Calculated properties

orthorhombic Ti4Ni2P3 in Amm2 / DFT (r2SCAN) / nearest neighbours (Ni–P): 2.30 Å / nearest neighbours (Ti–P): 2.42 Å
orthorhombic La3Au2Zn in Cmmm / DFT (r2SCAN) / resistivity times mean free path along worst axis: 16.9 ×10⁻¹⁶ Ω m²
tetragonal Ba2Cu6As5 in I4/mmm / DFT (r2SCAN) / wavelength (dip in reflectance): 500 nm / reflectance (dip in reflectance): 22 %
tetragonal Mo2Ru5AlB2 in P4/mbm / DFT (r2SCAN) (remark: metallic, and in good metals electrons carry most of the heat) / bulk over shear modulus: 1.55 / longitudinal sound speed: 7.36 km/s / transverse sound speed: 4.33 km/s / mean sound speed: 4.80 km/s / Debye temperature: 619 K / minimum lattice thermal conductivity: 1.7 W/(m K)
orthorhombic V9Ga2Sn in Pmmm / DFT (r2SCAN) / states at the Fermi level per eV per atom of its element (V 3d): 1.01 / states at the Fermi level per eV per atom of its element (Ga 4s): 0.014 / states at the Fermi level per eV per atom of its element (Ga 4p): 0.21 / states at the Fermi level per eV per atom of its element (Sn 5s): 0.013 / states at the Fermi level per eV per atom of its element (Sn 5p): 0.16
monoclinic Au2SeCl6 in C2/c / r2SCAN+rVV10 / volume: 25.9 Å³ per atom
tetragonal Cs2RbTaTe4 in I-42m / r2SCAN+rVV10 shifted to the HSE06 gap / refractive index at 589 nm (across c): 2.74 / refractive index at 589 nm (along c): 2.61
rhombohedral In3AlO6 in R-3 / r2SCAN shifted to the HSE06 gap / refractive index at long wavelengths: 1.92 / electronic permittivity: 3.71 / refractive index at 589 nm: 1.97 / birefringence at long wavelengths: 0.015 / birefringence at 589 nm: 0.016 / Abbe number: 30
cubic TaFe4Zn in F-43m / DFT (r2SCAN) / site moments (Ta): -0.80 μB / site moments (Fe): 2.21 μB / site moments (Zn): -0.10 μB
monoclinic Ba2Au6SnSb in C2/m / DFT (r2SCAN) / states at the Fermi level per eV per atom of its element (Ba 5d): 0.48 / states at the Fermi level per eV per atom of its element (Au 5d): 0.081 / states at the Fermi level per eV per atom of its element (Sn 5s): 0.083 / states at the Fermi level per eV per atom of its element (Sn 5p): 0.42 / states at the Fermi level per eV per atom of its element (Sb 5s): 0.037 / states at the Fermi level per eV per atom of its element (Sb 5p): 0.53
orthorhombic ScCu2Ga3 in Immm / DFT (r2SCAN) / plasma frequency: 3.98 eV / rms Fermi velocity: 5.33 ×10⁵ m/s / resistivity times mean free path: 18.7 ×10⁻¹⁶ Ω m² / lowest plasma frequency: 3.12 eV / highest plasma frequency: 4.70 eV / resistivity times mean free path along best axis: 14.3 ×10⁻¹⁶ Ω m²
tetragonal Mg2Rh9Ir in P4/mmm / DFT (r2SCAN) / electrons per atom (filled shells, Rh 4d): 8.3 / band centre from the Fermi level (filled shells, Rh 4d): -2.70 eV / electrons per atom (filled shells, Ir 5d): 7.8 / band centre from the Fermi level (filled shells, Ir 5d): -3.78 eV